With r2SCAN, we obtain for As4 Co1 Fe1 [P2/m] a nearest neighbours (Fe–As) of 2.34 Å and a nearest neighbours (Co–As) of 2.38 Å. Calculations on Ba1 F6 Ga1 K1 [P312] with r2SCAN yield a calculated least direct gap of 6.79 eV. Calculations on Cl10 Nb2 O1 Po4 [P-1] with r²SCAN+rVV10 yield an energy above hull of 4 meV/atom, a cohesive energy of 3.59 eV/atom, a density of 4.85 g/cm³ and a formation energy with spin-orbit coupling of -1.295 eV/atom. Calculations on Te1 Y2 Zn2 [R-3m] with r2SCAN yield an electrons per atom (filled shells, Te 5p) of 4.6 and a band centre from the Fermi level (filled shells, Te 5p) of -3.82 eV. With r2SCAN, we obtain for Sr3Au4P2 [C2/m] an absorption of a small sphere in water (400 to 700 nm) of 15 μm²/μm³ and an absorption of a small sphere in water (700 to 1350 nm) of 7.0 μm²/μm³. Calculations on K2 Mn1 O8 P2 [P-3] with r²SCAN+U yield an electron density of states mass of 25 m_e, an effective density of conduction states at 300 K of 3.2e+21 per cm³, a distance to the next conduction band of its spin of 0.00 eV, a distance to the conduction bottom of the other spin of 0.82 eV, a hole mass of 18 m_e and a hole density of states mass of 21 m_e. With r²SCAN+rVV10 shifted to the HSE06 gap, we obtain for S3 Sr1 Th1 [Pnma] a refractive index at long wavelengths of 2.45, an electronic permittivity of 5.98, a refractive index at 589 nm of 2.59, a birefringence at long wavelengths of 0.012, a birefringence at 589 nm of 0.002 and a Abbe number of 13. Calculations on Cu1 Sn3 Sr1 [Cmcm] with r2SCAN yield a mean Bader charge (Sr) of 1.37 e, a mean Bader charge (Cu) of -0.38 e and a mean Bader charge (Sn) of -0.33 e. Calculations on Ag3 Ca2 Ga1 Sn4 [P-4m2] with r2SCAN yield a resistivity times mean free path along worst axis of 160 ×10⁻¹⁶ Ω m². With r²SCAN+U, we obtain for Al2 Cu3 O18 Se6 [P21/c] a volume of 13 Å³ per atom. With r2SCAN, we obtain for Au1 Li1 Nd4 O8 [Cmmm] an electron density of states mass of 3.2 m_e, an effective density of conduction states at 300 K of 1.5e+20 per cm³, a distance to the next conduction band of 2.77 eV, a hole mass of 2.9 m_e, a hole density of states mass of 5.3 m_e and an effective density of valence states at 300 K of 3.1e+20 per cm³. With r²SCAN+rVV10, we obtain for C20H12N2O4Pb [P-1] an energy above hull of 181 meV/atom, a cohesive energy of 5.50 eV/atom, a density of 2.21 g/cm³ and a formation energy with spin-orbit coupling of -0.203 eV/atom. With r2SCAN, we obtain for ordered TaW1.5Mo0.5 [Cmmm] a permittivity at 633 nm (ε1) of -4.8 and a permittivity at 633 nm (ε2) of 22. Calculations on Ca2 Co1 Ga4 Ir3 [P-4m2] with r2SCAN yield a sizes of spin moments (with spin-orbit coupling, Co) of 1.48 μB. Calculations on Hg3ZrO2F6 [P-3m1] with r²SCAN+rVV10 shifted to the HSE06 gap yield an onset of direct absorption at 1 per μm of 3.99 eV, a calculated onset above band gap of 0.27 eV, an onset of direct absorption at 10 per μm of 5.85 eV, a direct absorption at 589 nm of 0.00 per μm and an efficiency of an ideal solar cell 0.5 μm thick by direct absorption of 0.1 %. Calculations on TlLa7Cl12 [R-3] with r²SCAN+rVV10 yield a calculated band gap of 0.1 eV. With r2SCAN, we obtain for Ni5 Si1 [P-62m] a nearest neighbours (Ni–Ni) of 2.44 Å and a nearest neighbours (Ni–Si) of 2.45 Å. Calculations on Ti2W3 [R-3m] with r2SCAN yield a calculated band gap of 0.0 eV. Calculations on C15H10BrClO2S [P-1] with r²SCAN+rVV10 yield an energy above hull of 270 meV/atom, a cohesive energy of 5.09 eV/atom and a density of 1.80 g/cm³. Calculations on La2 Na3 Sc1 Se6 [C2/m] with r2SCAN yield a r2SCAN gap without the coupling of 2.24 eV. Calculations on Au1 Ca4 In3 [P4/mmm] with r2SCAN yield an energy of formation of -0.6 eV per atom. With r2SCAN, we obtain for Ta6Al7 [R-3m] (remark: metallic, and in good metals electrons carry most of the heat) a bulk over shear modulus of 1.66, a longitudinal sound speed of 5.51 km/s, a transverse sound speed of 3.19 km/s, a mean sound speed of 3.54 km/s, a Debye temperature of 417 K and a minimum lattice thermal conductivity of 1.0 W/(m K). With r2SCAN, we obtain for Co3 Rh1 Sc2 [P63/mmc] an elastic constant (C11) of 238 GPa, an elastic constant (C12) of 130 GPa, an elastic constant (C13) of 90.7 GPa, an elastic constant (C33) of 231 GPa and an elastic constant (C44) of 41.8 GPa. With r2SCAN, we obtain for Ag1 In3 Sn1 [Fmmm] an interband ε2 (0.5 eV) of 207, an interband ε2 (0.75 eV) of 120, an interband ε2 (1 eV) of 79, an interband ε2 (1.25 eV) of 52, an interband ε2 (1.5 eV) of 36 and an interband ε2 (2 eV) of 17. With HSE06, we obtain for As1 Cd1 Ir1 O6 [P-31c] a sizes of the largest moments within atomic spheres (Ir) of 0.88 μB and a sizes of the largest moments within atomic spheres (O) of 0.10 μB. Calculations on YSc2Cu4Si4 [Immm] with r2SCAN yield a nearest neighbours (Si–Si) of 2.35 Å, a nearest neighbours (Cu–Si) of 2.41 Å, a nearest neighbours (Sc–Si) of 2.82 Å and a nearest neighbours (Y–Si) of 2.88 Å. Calculations on VNi12In3 [P4/mmm] with r2SCAN yield a magnetisation of 0.11 T and a spin polarisation at Fermi level of -62 %. With r²SCAN+rVV10, we obtain for KCrAs2OSe6 [C2] a distance to the next valence band of its spin of 0.02 eV. With r²SCAN+rVV10 shifted to the HSE06 gap, we obtain for C16H10CoN12 [C2/m] a refractive index at long wavelengths of 1.71, an electronic permittivity of 2.94, a refractive index at 589 nm of 1.74, a birefringence at long wavelengths of 0.127, a birefringence at 589 nm of 0.138 and a Abbe number of 36. Calculations on Mo1 Ni9 Sn2 [P4/mmm] with r2SCAN yield a nearest neighbours (Mo–Ni) of 2.51 Å, a nearest neighbours (Ni–Ni) of 2.51 Å and a nearest neighbours (Ni–Sn) of 2.59 Å. Calculations on Ag3 In1 Sb4 Sr2 [P-4m2] with r²SCAN+rVV10 yield a band centre from the Fermi level (filled shells, Sb 5s) of -9.71 eV, an electrons per atom (filled shells, Sb 5p) of 4.0 and a band centre from the Fermi level (filled shells, Sb 5p) of -3.20 eV. With r2SCAN, we obtain for Ni3 Si2 Y1 [P63/mmc] a mean Bader charge (Y) of 1.74 e, a mean Bader charge (Ni) of -0.55 e and a mean Bader charge (Si) of -0.05 e.